Calculated properties

Formula & Symmetry & System & Method & Remark & Result \\
\hline
orthorhombic ordered Cs0.6Li0.4I & No. 44 & - & r²SCAN & - & static dielectric constant κ 7.1 \\
orthorhombic SrO3 & No. 41 & P = 15 GPa & optPBE-vdW & - & volume per atom 12.4 Å^3/atom \\
monoclinic ZnCd2O3 & No. 9 & P = 10 GPa & HSE & - & volume per atom 11.3 Å^3/atom \\
monoclinic HgZn2SbI3 & No. 6 & - & r²SCAN & - & volume per atom 38.1 Å^3/atom \\
rhombohedral MnNi2Co & No. 166 & - & r²SCAN & - & net magnetic moment μ 1.72 μB per atom \\
orthorhombic Ga2In2AsSb3 & No. 25 & -1% equibiaxial strain in (100) & GGA-PBEsol & without LO-TO splitting & top zone-centre optical mode 220 cm^-1 \\
orthorhombic HgCdMg2S2Se2 & No. 25 & +1.5% equibiaxial strain in (010) & DD-r²SCANH+SOC & - & calculated bandgap energy 2.52 eV \\
trigonal SrGe2Te3 & No. 164 & - & rSCAN & - & orientationally averaged effective hole mass (harmonic average) 0.275 mₑ \\
monoclinic AlCa2SbO6 & No. 12 & - & r²SCAN & - & E_form -2.79 eV per atom \\
CdMg7O8 & P3m1 & - & DFT-LDA & doubtful: it includes the strain energy of another functional's geometry & E_form -2.75 eV per atom \\
tetragonal Cu2Rh4Zr5Hf & No. 107 & +4.5% equibiaxial strain in (110) & GGA-PBEsol & without LO-TO splitting & top zone-centre optical mode 233 cm^-1 \\
cubic Ge6SiO8 & No. 216 & using the Sn6SiO8 cell parameters & MACE-MPA-0 (machine-learned potential) & - & lowest zone-centre optic mode frequency (negative when imaginary) -148.9 cm^-1 \\